r²SCAN with spin–orbit coupling predicts that hole-type charge carriers in Sr2ScInS5 (Cmc21) has a Seebeck coefficient at 300 K (doping 1e+18 per cm³) of 511 μV/K, a Seebeck coefficient at 300 K (doping 1e+19 per cm³) of 316 μV/K, a Seebeck coefficient at 300 K (doping 1e+20 per cm³) of 150 μV/K and a Seebeck coefficient at 300 K (doping 1e+21 per cm³) of 57 μV/K.

r²SCAN predicts that B2 FeRh (Pm-3m) (remark: without LO-TO splitting) has a highest zone-center phonon frequency of 208 cm-1.